Simulation summary

| crystal | space group | case | functional | remark | result |
|---|---|---|---|---|---|
| In₆Au₂AgNi₃ | R-3, #148 | - | WC | - | density of states within about 0.4 eV of the Fermi energy 0.467 states/eV per atom |
| YAl2 | P63/mmc | - | HSEsol+SOC | doubtful: the average over energy may be far from the value at the Fermi level itself, and can even change the other way | density of states within about 0.4 eV of the Fermi energy 0.470 states/eV per atom |
| RhSi₂ | I4/mcm, #140 | - | DFT (LDA) | - | density of states within about 0.4 eV of the Fermi energy 0.314 states/eV per atom |
| SiC₂As₄ | Pn-3m, #224 | - | MS0 | - | density of states within about 0.4 eV of the Fermi energy 0.741 states/eV per atom |
| GaInSb₂P₄ | Amm2, #38 | - | WC | - | density of states within about 0.4 eV of the Fermi energy 0.323 states/eV per atom |
| La2Sc4In3Ga3 | I4/mmm | - | r2SCAN+SOC | - | density of states within about 0.4 eV of the Fermi energy 0.624 states/eV per atom; mixing energy relative to LaSc₂In₃ and LaSc₂Ga₃ in the P4/mmm structure 29.98 meV/atom |
| LuPtSi | Pnma | on the lattice of HfPtSi | DFT (LDA) | - | density of states within about 0.4 eV of the Fermi energy 0.507 states/eV per atom |
| Mo₂WVSi₈ | Pmmm, #47 | - | HSEsol | - | density of states within about 0.4 eV of the Fermi energy 0.208 states/eV per atom |
| germanium(II) selenide | P-1, #2 | - | DFT (LDA) | - | density of states within about 0.4 eV of the Fermi energy 0.151 states/eV per atom; Γ-point frequency of the computational cell's topmost phonon branch 288.7 cm⁻¹ |
| Nb2SeS3 | Cm | - | HSE06+D3(BJ) | - | density of states within about 0.4 eV of the Fermi energy 0.460 states/eV per atom |
| InGeGaTe₃ | Fmm2, #42 | - | HISS | - | density of states within about 0.4 eV of the Fermi energy 0.266 states/eV per atom |
| AuAg₃ | P6₃/mmc, #194 | - | DFT-r2SCAN | - | density of states within about 0.4 eV of the Fermi energy 0.268 states/eV per atom; Γ-point frequency of the computational cell's topmost phonon branch 159.9 cm⁻¹; enthalpy of mixing ΔH_mix with respect to pure P63/mmc gold and P63/mmc silver -57.39 meV/atom |
| Mo₂TiWTe₈ | Pmm2, #25 | at 1 GPa | rVV10 | - | density of states within about 0.4 eV of the Fermi energy 0.481 states/eV per atom |
| TaZr₅C₂N₄ | P-6m2, #187 | - | DFT-PBEsol | - | density of states within about 0.4 eV of the Fermi energy 0.250 states/eV per atom; arithmetic mean of the Voigt and Reuss shear moduli 157.6 GPa; Hill-averaged Young's modulus 393.9 GPa; elastic tensor component C11 499.1 GPa; elastic tensor component C12 151.5 GPa; elastic tensor component C13 126.9 GPa |
| GaLa₂MgN | P4/mmm, #123 | - | DFT (LDA) | - | density of states within about 0.4 eV of the Fermi energy 0.490 states/eV per atom |
| Zr₄S₂Se₅Te | P3m1, #156 | on the lattice of Sn4S2Se5Te | r2SCAN+rVV10 | - | density of states within about 0.4 eV of the Fermi energy 0.201 states/eV per atom |
| Au3SiF7 | Cm | on the lattice of Ag3SiF7 | MS0 | - | density of states within about 0.4 eV of the Fermi energy 0.221 states/eV per atom |
| SnHf₃Se₆Te₂ | P2/m, #10 | - | rVV10 | - | density of states within about 0.4 eV of the Fermi energy 0.236 states/eV per atom; arithmetic mean of the Voigt and Reuss shear moduli 15.45 GPa; Hill-averaged Young's modulus 39.76 GPa; Poisson's ratio (Voigt–Reuss–Hill average) 0.286 |
| Mg3Pb4S7 | R-3m | - | DFT-PBEsol | - | density of states within about 0.4 eV of the Fermi energy 0.044 states/eV per atom; arithmetic mean of the Voigt and Reuss shear moduli 34.40 GPa; Hill-averaged Young's modulus 87.79 GPa; elastic tensor component C11 98.38 GPa; elastic tensor component C12 40.92 GPa; elastic tensor component C13 49.75 GPa |
| Cu₃Au₃Ti₂ZrHf₃ | Cmm2, #35 | - | DFT-PBEsol | doubtful: it relaxed to a cell whose proportions differ from the given one's by over 8% | density of states within about 0.4 eV of the Fermi energy 0.548 states/eV per atom; arithmetic mean of the Voigt and Reuss shear moduli 64.88 GPa; Hill-averaged Young's modulus 169.8 GPa; Γ-point frequency of the computational cell's topmost phonon branch 253.6 cm⁻¹; mixing energy relative to HfTiAuCu and HfZrAuCu in the P4mm structure 8.909 meV/atom; Poisson's ratio (Voigt–Reuss–Hill average) 0.308 |
| Zr4SnGe | Imma | - | r2SCAN+D3(BJ)-ATM+SOC | - | density of states within about 0.4 eV of the Fermi energy 0.723 states/eV per atom; mixing energy relative to Zr₂Ge and Zr₂Sn in the P4/nmm structure 27.95 meV/atom |
| Ga₂Pd₂NbZr | Pm, #6 | - | SG4 | - | density of states within about 0.4 eV of the Fermi energy 0.585 states/eV per atom |
| AlTa₃C₂ MAX phase | - | at 4 GPa | DFT-r2SCAN | - | density of states within about 0.4 eV of the Fermi energy 0.161 states/eV per atom |
| AuAg₂SF₂ | C2/c, #15 | - | DFT-PBEsol | - | density of states within about 0.4 eV of the Fermi energy 0.244 states/eV per atom; Γ-point frequency of the computational cell's topmost phonon branch 347.6 cm⁻¹ |
| Sn₄Se₃S₃ | P2/m, #10 | - | HSE06+D3(BJ) | - | density of states within about 0.4 eV of the Fermi energy 0.280 states/eV per atom; mixing energy relative to Sn₂Se₃ and Sn₂S₃ in the R-3m structure 7.880 meV/atom |
| V₁₀ZrHf | C2/m, #12 | +0.8% biaxial strain in the (001) plane | DFT-r2SCAN | - | density of states within about 0.4 eV of the Fermi energy 1.560 states/eV per atom; elastic strain energy 0.653 meV/atom; mean in-plane stress σ∥ (positive = tensile) 1.157 GPa |
| PbMn₂ | P6₃/mmc, #194 | - | DFT-HSE06 | - | density of states within about 0.4 eV of the Fermi energy 0.540 states/eV per atom; spin polarisation near the Fermi level -40.02 %; largest atomic spin magnetic moment 4.525 Bohr magnetons |
| Mo₃V₂ | Fmmm, #69 | - | r2SCAN+rVV10 | - | density of states within about 0.4 eV of the Fermi energy 0.623 states/eV per atom |
| NiTa₃ | Pm-3n, #223 | - | DFT-HSE06 | doubtful: the average over energy may be far from the value at the Fermi level itself, and can even change the other way | density of states within about 0.4 eV of the Fermi energy 0.772 states/eV per atom |
| AlGa₃Sb₃N | Pmm2, #25 | - | DFT-HSE06 | - | density of states within about 0.4 eV of the Fermi energy 0.090 states/eV per atom |
| TiTa2C2 | Immm | - | DFT-HSE06 | - | density of states within about 0.4 eV of the Fermi energy 0.334 states/eV per atom |
| RhCaN | P4₂/mmc, #131 | - | DFT-HSE06 | - | density of states within about 0.4 eV of the Fermi energy 0.294 states/eV per atom |